trigonal Se (P3121) by DFT-PBEsol (remark: doubtful: it relaxed to a cell whose proportions differ from the given one's by over 8%) => bulk modulus 29 GPa [observed: bulk modulus = 7.9 GPa (298 K, isothermal, crystalline)]
tetragonal Sr2ZrTiO6 (P4/mcc) by rigid-ion Morse (force field) => bulk modulus 162 GPa
cubic NaKO (F-43m) by DFT-PBE => bulk modulus 36 GPa
tetragonal MnNiCo2 (P4mm) by PET-OMat-S (machine-learned potential) => bulk modulus 148 GPa
wurtzite InN (P63mc) by PET-OMAD-S+D3(BJ) (machine-learned potential) => bulk modulus 138 GPa [observed: bulk modulus = 144 GPa (wurtzite, X-ray diffraction)]
rhombohedral TlLuTe2 (R-3m), constrained to the TlSbTe2 lattice by PET-OMat-S (machine-learned potential) => bulk modulus 29 GPa
zincblende titanium(IV) carbide by PET-OMAD-S (machine-learned potential) => bulk modulus 163 GPa [observed: TiC (rock-salt, Fm-3m): bulk modulus = 242.2 GPa]
orthorhombic TiNbGeSi3 (C222) by PET-OMat-S (machine-learned potential) => bulk modulus 150 GPa